Computed values

Within optB88-vdW, Zn2MgSTeSe (space group C2, no. 5) (remark: doubtful: it includes the strain energy of another functional's geometry) is found to have an energy of mixing from MgZn2SSe2 and MgZn2STe2 in the Imm2 structure of 6.944 meV/atom.